DFT results

CuNi$_2$AlTe$_4$ in I$\bar{4}$, tetragonal
functional: LDA
remark: doubtful: it includes the strain energy of another functional's geometry
energy of mixing from Cu3AlTe4 and Ni3AlTe4 in the I-42m structure: 4.088 meV/atom